{"compound": "In2SnS", "space_group": "I-42d", "method": "DFT-r2SCAN", "ΔHf [eV/atom]": -0.31}
{"compound": "TiNb2SiGe5", "space_group": "C2", "method": "optB88-vdW", "remark": "doubtful: it includes the strain energy of another functional's geometry", "ΔHf [eV/atom]": -0.26}
{"compound": "Ba2Ag5BiS6", "space_group": "C2/m", "method": "MS2", "remark": "doubtful: it includes the strain energy of another functional's geometry", "ΔHf [eV/atom]": -0.75}
{"compound": "Cs2H4AsPO8", "space_group": "C2", "method": "TPSS", "remark": "doubtful: it includes the strain energy of another functional's geometry", "ΔHf [eV/atom]": -1.57}
{"compound": "Ti3S4Te2", "space_group": "C2/m", "method": "vdW-DF3-opt1", "ΔHf [eV/atom]": -1.23}
{"compound": "Mg2Zn2Al", "space_group": "P4/mbm", "method": "PET-OMAD-S (machine-learned potential)", "ΔHf [eV/atom]": -0.04}
{"compound": "SrMg4", "space_group": "I4/m", "method": "BLYP", "remark": "doubtful: it includes the strain energy of another functional's geometry", "ΔHf [eV/atom]": -0.03}
{"compound": "Pd5Sn2", "space_group": "Ibam", "method": "DFT-r2SCAN", "ΔHf [eV/atom]": -0.50}
{"compound": "Hf5C4N", "space_group": "I4/m", "method": "r²SCAN+SOC", "remark": "doubtful: it includes the strain energy of another functional's geometry", "ΔHf [eV/atom]": -1.35}
{"compound": "Mg2AgAlS4", "space_group": "I-42m", "method": "DFT-r2SCAN", "ΔHf [eV/atom]": -1.31}
{"compound": "Mg3Pd3Ga2", "space_group": "Cmcm", "method": "DFT-HSE06", "remark": "doubtful: it includes the strain energy of another functional's geometry", "ΔHf [eV/atom]": -0.68}
{"compound": "Hf2V2C3", "space_group": "C2/m", "method": "DFT-r2SCAN", "remark": "doubtful: it includes the strain energy of another functional's geometry", "ΔHf [eV/atom]": -0.91}
{"compound": "Ca4Ir", "space_group": "I41/amd", "method": "DFT-r2SCAN", "ΔHf [eV/atom]": -0.27}
{"compound": "ordered Ge1.5Si1.5N4", "space_group": "Cc", "method": "DFT-r2SCAN", "ΔHf [eV/atom]": -0.71}
{"compound": "Y2Pt4AgAl3", "space_group": "P-4m2", "method": "DFT-PBEsol", "ΔHf [eV/atom]": -0.96}
{"compound": "SrNiAl2", "space_group": "Cmcm", "method": "DFT-PBEsol", "ΔHf [eV/atom]": -0.42}
{"compound": "Ti3Zn3N", "space_group": "Fd-3m", "method": "DFT-PBEsol", "ΔHf [eV/atom]": -0.80}
{"compound": "ordered Sn0.2Ge0.8S0.4Se0.6", "space_group": "R3m", "method": "MACE-MPA-0 (machine-learned potential)", "ΔHf [eV/atom]": -0.25}
{"compound": "Ca2Mg3Ag", "space_group": "P63/mmc", "method": "DFT (LDA)", "remark": "doubtful: it includes the strain energy of another functional's geometry", "ΔHf [eV/atom]": -0.19}
{"compound": "In6Al2N4As3P", "space_group": "Cm", "method": "DFT-PBEsol", "ΔHf [eV/atom]": -0.08}
{"compound": "Hf2TiTe6", "space_group": "R-3", "system": "2D form, 1 ML", "method": "r²SCAN+D3(BJ)-ATM+SOC", "remark": "doubtful: it includes the strain energy of another functional's geometry", "ΔHf [eV/atom]": -0.84}
{"compound": "ordered SrPbSi0.75Ge0.25", "space_group": "Pm", "method": "DFT-r2SCAN", "ΔHf [eV/atom]": -0.30}
{"compound": "TaVCu", "space_group": "Cmmm", "method": "DFT-PBEsol", "ΔHf [eV/atom]": 0.05}
{"compound": "La4Hf2TiO12", "space_group": "R-3", "method": "DFT-HSE06", "ΔHf [eV/atom]": -3.64}
{"compound": "WNi2Ru2", "space_group": "C2/m", "method": "RPA@r²SCAN", "ΔHf [eV/atom]": 0.06}
{"compound": "ThCr2Si2-type RbCo2Se2", "space_group": "I4/mmm", "method": "DFT-HSE06", "remark": "doubtful: it includes the strain energy of another functional's geometry", "ΔHf [eV/atom]": -0.83}
{"compound": "BaAg2Bi2", "space_group": "P21/m", "method": "PET-OMat-S (machine-learned potential)", "ΔHf [eV/atom]": -0.40}
{"compound": "FePt5Ni6", "space_group": "Immm", "method": "DFT-PBEsol", "ΔHf [eV/atom]": -0.10}
{"compound": "TiNi4P2", "space_group": "P42/mnm", "method": "DFT (LDA)", "remark": "doubtful: it includes the strain energy of another functional's geometry", "ΔHf [eV/atom]": -0.77}
{"compound": "Pt3TeS5", "space_group": "Cm", "method": "rVV10", "ΔHf [eV/atom]": -0.42}
{"compound": "ordered NbTe1.75S0.25", "space_group": "P3m1", "method": "rev-vdW-DF2", "ΔHf [eV/atom]": -0.51}
{"compound": "Ag3ZnIn3", "space_group": "P63/mmc", "method": "DFT-r2SCAN", "ΔHf [eV/atom]": 0.02}